Calculated properties

According to r²SCAN+rVV10, butylsilane adsorbed on methylated amorphous SiO2 as a model for SiOCH, with 2.8 Si–CH3 nm⁻² and 1.4 OH nm⁻² (1.45 nm² cell) (remark: one patch of a glass that a learned potential made; the slab may have a lower form) has a shortest C–H distance between the molecule and the surface (C in the molecule, H in the surface) of 2.47 Å and a net Bader charge on the adsorbed molecule of 0.02 e.

At the r²SCAN+rVV10 level, tricarbonyl(trimethylenemethane)ruthenium adsorbed on Si(100)-(2×1), with one H on each dimer atom (1.18 nm² cell) shows a shortest C–H distance between the molecule and the surface (C in the molecule, H in the surface) of 2.86 Å.

At the r²SCAN+rVV10 level, tricarbonyl(trimethylenemethane)ruthenium adsorbed on a full inhibitor layer of hexafluoroacetylacetone (enol) (bound by Hhfac + NH2* → C5HO2F6* + NH3; 1.7 per nm²), less one molecule per cell, on NH2/NH-terminated amorphous Si3N4 (4.3 NH2/nm², 4.3 NH/nm²) (1.16 nm² cell) (remark: one patch of a glass that a learned potential made; the slab has a lower form) shows a shortest C–H distance between the molecule and the surface (C in the molecule, H in the surface) of 2.46 Å, an elevation of the precursor's Ru above the highest non-hydrogen atom of the undisturbed layer of -0.1 Å and a net Bader charge on the adsorbed molecule of 0.00 e.

According to r²SCAN+rVV10, bis(cyclopentadienyl)dimethylhafnium adsorbed on amorphous TiO2 surface with an OH density of 4.1 nm⁻² (1.46 nm² cell) (remark: one patch of a glass that a learned potential made) has a shortest C–H distance between the molecule and the surface (C in the molecule, H in the surface) of 2.31 Å and a net Bader charge on the adsorbed molecule of 0.05 e.

At the r²SCAN+rVV10 level, (cyclopentadienyl)tris(dimethylamido)hafnium adsorbed on a full inhibitor layer of trichloro(propyl)silane (bound by Si(nPr)Cl3 + H* → SiC3H7Cl2* + HCl; 2.5 per nm²), less one molecule per cell, on amorphous HfO2 surface with an OH density of 6.7 nm⁻² (1.19 nm² cell) (remark: one patch of a glass that a learned potential made) shows a shortest C–H distance between the molecule and the surface (C in the molecule, H in the surface) of 2.43 Å, an elevation of the precursor's Hf above the highest non-hydrogen atom of the undisturbed layer of 0.0 Å and a net Bader charge on the adsorbed molecule of 0.02 e.